Relaxed structures from a DFT study of Ca on Ga's site next to a vacancy of Ga in Ga2O3 (C2/m)

They can include metastable forms and reference structures, such as a clean host or a free molecule. Learned potentials proposed many of the starting structures, and made any amorphous part.

A periodic cell (CaGa66O102, charge -1, net moment 1 μB), relaxed in HSE06:
169
Lattice="-3.3664 -4.563 -11.2802 -1.3865 -12.168 5.6401 -10.8923 6.084 -5.6401" pbc="T T T"
Ga -13.551 1.508 -15.261
O -13.105 -4.573 -13.466
O -13.107 -1.526 -13.487
O -13.097 1.519 -13.479
Ga -10.204 -0.01 -12.966
Ga -10.193 -3.059 -12.919
O -9.236 -1.531 -12.628
O -9.22 -4.547 -12.494
Ga -13.458 -6.105 -12.319
Ga -13.459 -3.038 -12.341
Ga -13.418 0.002 -12.317
O -11.557 -6.025 -11.595
O -5.337 -4.492 -11.643
O -11.549 -3.093 -11.613
O -11.536 -0.042 -11.644
O -7.333 -6.09 -11.046
O -13.567 -7.582 -10.912
O -13.713 -4.548 -10.917
O -7.424 -3.033 -10.89
O -13.591 -1.553 -10.905
Ga -11.737 -10.668 -10.257
Ga -11.937 -4.593 -10.266
Ga -5.506 -3.042 -10.254
Ga -11.632 -7.628 -10.17
Ga -5.641 -6.085 -10.219
Ga -11.668 -1.547 -10.246
Ga -11.711 1.515 -10.229
O -3.682 -6.08 -9.897
O -9.74 -1.601 -9.875
O -9.802 1.497 -9.921
Ga -8.861 -9.165 -9.719
O -9.862 -7.699 -9.747
Ga -8.811 -0.015 -9.622
Ga -8.599 -3.008 -9.498
O -9.183 -4.89 -9.422
O -12.087 -12.196 -9.09
O -12.195 -9.188 -9.103
O -12.089 -6.029 -9.078
O -5.895 -4.536 -9.063
O -11.934 -3.098 -9.09
O -5.921 -1.532 -9.062
O -12.013 -0.035 -9.086
O -12.027 3.036 -9.072
O -5.936 -7.596 -9.026
O -8.683 -5.471 -8.386
O -8.201 -9.437 -8.037
O -8.373 -12.248 -7.839
O -8.343 0.034 -7.841
O -8.312 -2.919 -7.719
Ga -5.454 -13.691 -7.297
Ga -5.477 -10.655 -7.314
Ga -11.681 -9.149 -7.346
Ga -5.379 -7.601 -7.275
Ga -11.667 -6.046 -7.3
Ga -5.417 -4.543 -7.301
Ga -11.596 -3.02 -7.281
Ga -5.464 -1.509 -7.287
Ga -11.598 0.007 -7.299
Ga -11.585 3.034 -7.294
Ca -8.679 -7.516 -7.166
O -10.635 -10.645 -7.05
O -4.465 -12.173 -7.021
O -4.454 -9.151 -7.019
O -10.835 -7.602 -7.013
O -4.423 -6.06 -7.006
O -10.617 -4.538 -6.983
O -4.449 -3.016 -7.003
O -10.602 -1.507 -6.997
O -10.59 1.511 -7.019
O -10.594 4.557 -7.022
Ga -8.696 -13.725 -6.665
Ga -8.693 -10.671 -6.724
Ga -2.543 -3.035 -6.681
Ga -8.686 1.561 -6.698
Ga -8.692 -1.412 -6.622
Ga -8.734 -4.363 -6.514
O -6.806 -4.558 -6.059
O -6.781 -13.694 -5.994
O -6.776 -10.689 -5.996
O -12.968 -9.16 -5.983
O -6.695 -7.562 -5.987
O -12.976 -6.031 -5.979
O -6.781 -1.486 -5.951
O -6.805 1.527 -5.998
O -8.856 -12.204 -5.272
O -8.839 -9.235 -5.305
O -8.845 -5.921 -5.335
O -2.705 -4.583 -5.263
O -2.701 -1.513 -5.283
O -8.861 3.03 -5.286
O -8.843 -2.953 -5.186
O -8.851 0.017 -5.242
Ga -6.958 -6.084 -4.652
Ga -6.969 -12.17 -4.594
Ga -7.01 -9.103 -4.65
Ga -13.081 -7.609 -4.588
Ga -6.948 0.008 -4.554
Ga -6.966 3.034 -4.604
Ga -6.933 -2.995 -4.52
O -5.053 -12.2 -4.251
O -5.089 -9.102 -4.262
O -11.161 -7.605 -4.28
O -5.04 -6.069 -4.268
O -11.188 -4.551 -4.271
O -5.032 -3.04 -4.298
O -11.185 -1.519 -4.269
O -5.043 0.006 -4.256
O -11.188 1.525 -4.251
O -4.997 -15.198 -4.247
Ga -4 -13.684 -3.968
Ga -4.162 -10.639 -3.955
Ga -10.173 -9.144 -4.039
Ga -4.072 -7.598 -3.988
Ga -10.172 -6.074 -4.032
Ga -4.05 -4.557 -3.965
Ga -4.047 -1.517 -3.999
Ga -10.216 0.006 -3.958
Ga -10.209 3.052 -3.992
Ga -10.228 -3.034 -3.931
O -7.356 -7.582 -3.467
O -7.267 -4.552 -3.457
O -7.274 -10.646 -3.436
O -7.249 -1.491 -3.355
O -7.293 1.518 -3.41
O -3.556 -1.531 -2.264
O -3.572 -13.668 -2.187
O -3.624 -10.628 -2.201
O -9.744 -9.124 -2.242
O -3.589 -7.606 -2.216
O -9.738 -6.073 -2.245
O -3.58 -4.543 -2.206
O -9.708 -3.034 -2.188
O -3.622 1.482 -2.172
Ga -6.85 -10.634 -1.66
Ga -6.863 -7.593 -1.697
Ga -6.836 -4.567 -1.671
Ga -6.797 -1.515 -1.557
O -5.86 -12.156 -1.359
O -5.868 -9.107 -1.38
O -5.846 -6.091 -1.413
O -11.957 -4.544 -1.382
O -5.849 -3.058 -1.359
Ga -10.072 -7.599 -1.095
Ga -3.93 -6.064 -1.06
Ga -3.953 -12.153 -1.027
Ga -3.961 -9.105 -1.033
Ga -10.052 -4.569 -1.045
Ga -3.921 -3.003 -0.999
Ga -3.892 -0.074 -1.008
O -2.056 -9.117 -0.37
O -8.208 -7.627 -0.399
O -2.043 -6.11 -0.379
O -8.192 -4.589 -0.392
O -1.987 -3.113 -0.342
O -10.256 -6.11 0.329
O -4.086 -4.596 0.325
O -4.118 -10.628 0.38
O -4.106 -7.613 0.366
Ga -2.212 -7.604 1.03
Ga -2.219 -10.646 1.054
Ga -2.226 -4.552 1.055
O -6.482 -6.156 1.291
O -6.446 -9.143 1.375
Ga -5.446 -10.647 1.693
Ga -5.456 -7.616 1.667
O -2.523 -12.17 2.209
O -2.54 -9.127 2.205
O -2.482 -6.1 2.181
Ga -2.048 -12.158 3.979

A periodic cell (CaGa66O102, charge -1, net moment 1 μB), relaxed in DD-r2SCAN (26.5% exact exchange):
169
Lattice="-3.3153 -4.5262 -11.2031 -1.3831 -12.0698 5.6015 -10.7797 6.0349 -5.6015" pbc="T T T"
Ga -13.39 1.495 -15.157
O -12.943 -4.537 -13.375
O -12.947 -1.516 -13.394
O -12.939 1.507 -13.387
Ga -10.087 -0.01 -12.878
Ga -10.077 -3.032 -12.836
O -9.12 -1.518 -12.547
O -9.105 -4.51 -12.425
Ga -13.3 -3.017 -12.253
Ga -13.302 -6.055 -12.231
Ga -13.262 0.002 -12.233
O -5.265 -4.46 -11.557
O -11.401 -0.041 -11.562
O -11.417 -5.981 -11.509
O -11.408 -3.07 -11.528
O -7.255 -6.041 -10.965
O -13.418 -7.522 -10.84
O -13.552 -4.513 -10.843
O -7.336 -3.009 -10.822
O -13.441 -1.541 -10.833
Ga -11.608 -10.58 -10.187
Ga -11.783 -4.559 -10.191
Ga -5.438 -3.017 -10.183
Ga -11.539 -1.532 -10.175
Ga -11.581 1.505 -10.159
Ga -11.504 -7.564 -10.1
Ga -5.573 -6.036 -10.148
O -9.692 1.49 -9.851
O -3.632 -6.032 -9.823
O -9.633 -1.58 -9.809
Ga -8.748 -9.095 -9.656
O -9.746 -7.639 -9.665
Ga -8.703 -0.009 -9.557
O -9.157 -4.811 -9.39
Ga -8.503 -2.98 -9.442
O -11.963 -12.095 -9.028
O -12.063 -9.111 -9.039
O -5.874 -7.535 -8.96
O -11.965 -5.983 -9.012
O -5.833 -4.499 -8.999
O -11.808 -3.072 -9.027
O -5.855 -1.52 -9.001
O -11.89 -0.032 -9.023
O -11.906 3.013 -9.01
O -8.638 -5.414 -8.381
O -8.092 -9.373 -7.986
O -8.266 -12.15 -7.786
O -8.242 0.034 -7.789
O -8.219 -2.9 -7.674
Ga -5.415 -10.569 -7.266
Ga -11.555 -9.075 -7.293
Ga -5.352 -4.507 -7.252
Ga -11.477 0.01 -7.251
Ga -5.392 -13.579 -7.247
Ga -5.311 -7.543 -7.225
Ca -8.57 -7.439 -7.161
Ga -11.545 -5.998 -7.246
Ga -11.478 -2.992 -7.232
Ga -5.402 -1.497 -7.238
Ga -11.468 3.013 -7.244
O -4.404 -12.074 -6.975
O -10.515 -10.561 -7.006
O -4.391 -9.08 -6.973
O -10.714 -7.54 -6.956
O -4.362 -6.012 -6.96
O -4.39 -2.992 -6.957
O -10.485 -1.493 -6.952
O -10.474 1.503 -6.973
O -10.478 4.522 -6.975
O -10.504 -4.499 -6.931
Ga -8.594 -10.585 -6.675
Ga -8.589 1.549 -6.653
Ga -8.596 -13.615 -6.621
Ga -2.502 -3.011 -6.634
Ga -8.595 -1.402 -6.58
Ga -8.642 -4.326 -6.473
O -6.694 -10.605 -5.95
O -6.732 -4.524 -6.024
O -6.725 1.515 -5.955
O -6.701 -13.584 -5.949
O -12.829 -9.086 -5.938
O -6.615 -7.503 -5.946
O -12.838 -5.983 -5.933
O -6.704 -1.475 -5.91
O -8.746 -9.159 -5.277
O -8.753 -5.875 -5.31
O -8.768 3.008 -5.255
O -8.762 -12.104 -5.241
O -2.67 -4.546 -5.231
O -8.75 -2.928 -5.155
O -2.667 -1.501 -5.249
O -8.758 0.019 -5.211
Ga -6.892 -12.072 -4.564
Ga -6.934 -9.029 -4.624
Ga -12.95 -7.546 -4.557
Ga -6.886 -6.038 -4.625
Ga -6.89 3.013 -4.576
Ga -6.861 -2.97 -4.493
Ga -6.875 0.01 -4.525
O -4.978 -3.015 -4.267
O -4.943 -15.076 -4.214
O -4.994 -12.102 -4.219
O -5.031 -9.03 -4.233
O -11.051 -7.541 -4.243
O -4.986 -6.02 -4.239
O -11.073 -4.515 -4.238
O -11.069 -1.507 -4.238
O -4.988 0.006 -4.225
O -11.074 1.514 -4.218
Ga -10.061 -9.066 -4.015
Ga -4.02 -7.537 -3.962
Ga -10.06 -6.027 -4.007
Ga -3.996 -1.504 -3.969
Ga -10.097 3.029 -3.964
Ga -3.947 -13.574 -3.939
Ga -4.102 -10.553 -3.932
Ga -3.998 -4.52 -3.938
Ga -10.115 -3.01 -3.902
Ga -10.104 0.007 -3.93
O -7.206 -10.56 -3.414
O -7.285 -7.521 -3.446
O -7.2 -4.517 -3.438
O -7.225 1.509 -3.39
O -7.18 -1.479 -3.334
O -3.524 -13.558 -2.17
O -3.574 -10.543 -2.188
O -9.638 -9.049 -2.229
O -3.539 -7.546 -2.203
O -9.63 -6.022 -2.231
O -3.531 -4.507 -2.192
O -9.599 -3.009 -2.172
O -3.51 -1.52 -2.244
O -3.571 1.47 -2.159
Ga -6.784 -10.548 -1.651
Ga -6.797 -7.533 -1.688
Ga -6.773 -4.533 -1.664
Ga -6.73 -1.505 -1.549
O -5.798 -12.058 -1.353
O -5.805 -9.034 -1.374
O -5.783 -6.044 -1.408
O -11.838 -4.507 -1.374
O -5.787 -3.037 -1.355
Ga -9.972 -7.537 -1.089
Ga -3.886 -6.017 -1.054
Ga -3.91 -12.054 -1.02
Ga -3.918 -9.033 -1.027
Ga -9.952 -4.531 -1.036
Ga -3.881 -2.979 -0.989
Ga -3.854 -0.072 -0.997
O -2.032 -9.044 -0.363
O -8.124 -7.565 -0.395
O -2.016 -6.06 -0.373
O -8.106 -4.55 -0.383
O -1.966 -3.084 -0.334
O -10.16 -6.059 0.323
O -4.046 -4.56 0.318
O -4.08 -10.541 0.373
O -4.067 -7.55 0.358
Ga -2.198 -10.56 1.048
Ga -2.189 -7.543 1.022
Ga -2.205 -4.516 1.049
O -6.421 -6.106 1.283
O -6.386 -9.068 1.367
Ga -5.39 -10.56 1.681
Ga -5.397 -7.554 1.657
O -2.512 -12.07 2.195
O -2.523 -9.053 2.19
O -2.461 -6.052 2.165
Ga -2.041 -12.059 3.952

A periodic cell (CaGa66O102, charge -1, net moment 1 μB), relaxed in r2SCAN:
169
Lattice="-3.3555 -4.5596 -11.2827 -1.3864 -12.1589 5.6413 -10.8701 6.0794 -5.6413" pbc="T T T"
Ga -13.514 1.506 -15.263
O -13.053 -4.571 -13.47
O -13.057 -1.527 -13.49
O -13.048 1.518 -13.482
Ga -10.182 -0.008 -12.973
Ga -10.172 -3.054 -12.93
O -9.208 -1.528 -12.639
O -9.195 -4.543 -12.504
Ga -13.423 -6.1 -12.321
Ga -13.422 -3.038 -12.343
Ga -13.382 0.002 -12.321
O -11.519 -6.028 -11.59
O -5.321 -4.496 -11.636
O -11.514 -3.091 -11.611
O -11.504 -0.039 -11.642
O -7.335 -6.082 -11.042
O -13.536 -7.578 -10.921
O -13.673 -4.547 -10.924
O -7.407 -3.032 -10.903
O -13.561 -1.551 -10.913
Ga -11.712 -10.659 -10.259
Ga -11.892 -4.591 -10.264
Ga -5.493 -3.038 -10.254
Ga -11.594 -7.621 -10.175
Ga -5.631 -6.079 -10.222
Ga -11.641 -1.543 -10.248
Ga -11.684 1.516 -10.23
O -3.674 -6.075 -9.891
O -9.72 -1.596 -9.879
O -9.779 1.499 -9.92
Ga -8.834 -9.162 -9.72
O -9.824 -7.685 -9.721
Ga -8.783 -0.013 -9.623
O -9.172 -4.89 -9.452
Ga -8.583 -3.011 -9.508
O -12.077 -12.185 -9.093
O -12.175 -9.176 -9.105
O -12.067 -6.028 -9.078
O -5.9 -4.531 -9.064
O -11.919 -3.093 -9.092
O -5.92 -1.53 -9.066
O -12.003 -0.032 -9.089
O -12.019 3.036 -9.074
O -5.944 -7.589 -9.025
O -8.667 -5.467 -8.386
O -8.158 -9.441 -8.042
O -8.332 -12.239 -7.842
O -8.308 0.035 -7.844
O -8.281 -2.915 -7.73
Ga -5.443 -13.679 -7.301
Ga -5.467 -10.647 -7.319
Ga -11.655 -9.139 -7.349
Ga -5.365 -7.596 -7.279
Ga -11.639 -6.044 -7.299
Ga -5.404 -4.539 -7.306
Ga -11.577 -3.014 -7.284
Ga -5.453 -1.506 -7.292
Ga -11.577 0.011 -7.305
Ga -11.568 3.036 -7.297
Ca -8.647 -7.503 -7.206
O -10.606 -10.637 -7.059
O -4.448 -12.163 -7.027
O -4.437 -9.146 -7.026
O -10.803 -7.597 -6.999
O -4.406 -6.055 -7.013
O -10.596 -4.532 -6.985
O -4.433 -3.012 -7.01
O -10.577 -1.503 -7.005
O -10.567 1.515 -7.024
O -10.569 4.555 -7.025
Ga -8.673 -13.714 -6.67
Ga -8.671 -10.663 -6.724
Ga -2.531 -3.033 -6.682
Ga -8.666 1.56 -6.701
Ga -8.672 -1.413 -6.628
Ga -8.714 -4.365 -6.533
O -6.787 -4.553 -6.058
O -6.761 -13.684 -5.99
O -6.755 -10.681 -5.991
O -12.935 -9.152 -5.978
O -6.677 -7.559 -5.988
O -12.944 -6.028 -5.973
O -6.763 -1.485 -5.951
O -6.784 1.526 -5.995
O -8.827 -5.924 -5.35
O -8.838 -12.192 -5.282
O -8.822 -9.22 -5.32
O -2.699 -4.578 -5.271
O -2.695 -1.511 -5.289
O -8.835 0.021 -5.251
O -8.844 3.031 -5.295
O -8.825 -2.951 -5.199
Ga -6.995 -9.094 -4.657
Ga -6.947 -6.081 -4.658
Ga -6.952 -12.16 -4.595
Ga -13.054 -7.601 -4.588
Ga -6.934 0.01 -4.558
Ga -6.95 3.034 -4.608
Ga -6.92 -2.995 -4.529
O -5.076 -9.096 -4.261
O -11.141 -7.597 -4.266
O -5.031 -6.064 -4.267
O -11.165 -4.549 -4.266
O -5.022 -3.038 -4.294
O -11.161 -1.519 -4.268
O -5.033 0.005 -4.25
O -4.987 -15.187 -4.242
O -5.039 -12.191 -4.248
O -11.168 1.526 -4.247
Ga -3.982 -13.675 -3.966
Ga -4.141 -10.631 -3.957
Ga -10.143 -9.134 -4.042
Ga -4.057 -7.592 -3.988
Ga -10.14 -6.071 -4.034
Ga -4.035 -4.554 -3.964
Ga -4.032 -1.516 -3.995
Ga -10.189 0.007 -3.956
Ga -10.181 3.052 -3.991
Ga -10.197 -3.033 -3.931
O -7.356 -7.577 -3.471
O -7.269 -4.551 -3.461
O -7.275 -10.637 -3.44
O -7.249 -1.491 -3.362
O -7.294 1.519 -3.415
O -3.533 -1.531 -2.259
O -3.544 -13.657 -2.187
O -3.594 -10.62 -2.204
O -9.706 -9.117 -2.244
O -3.56 -7.602 -2.219
O -9.699 -6.066 -2.246
O -3.554 -4.539 -2.206
O -9.667 -3.031 -2.189
O -3.594 1.481 -2.175
Ga -6.84 -10.625 -1.666
Ga -6.853 -7.588 -1.704
Ga -6.826 -4.566 -1.679
Ga -6.785 -1.514 -1.568
O -5.844 -12.146 -1.365
O -5.853 -9.1 -1.387
O -5.83 -6.088 -1.421
O -11.931 -4.54 -1.386
O -5.836 -3.057 -1.362
Ga -10.05 -7.593 -1.099
Ga -3.918 -6.062 -1.062
Ga -3.941 -12.143 -1.029
Ga -3.95 -9.099 -1.036
Ga -10.029 -4.563 -1.045
Ga -3.915 -3.001 -0.998
Ga -3.885 -0.07 -1.008
O -2.049 -9.11 -0.363
O -8.187 -7.62 -0.395
O -2.034 -6.101 -0.373
O -8.166 -4.581 -0.383
O -1.985 -3.101 -0.333
O -10.238 -6.103 0.323
O -4.08 -4.591 0.32
O -4.112 -10.619 0.372
O -4.099 -7.604 0.358
Ga -2.205 -7.599 1.03
Ga -2.214 -10.638 1.057
Ga -2.223 -4.549 1.058
O -6.47 -6.153 1.293
O -6.434 -9.136 1.378
Ga -5.43 -10.639 1.694
Ga -5.438 -7.611 1.67
O -2.538 -12.159 2.211
O -2.551 -9.12 2.205
O -2.486 -6.097 2.179
Ga -2.051 -12.147 3.978
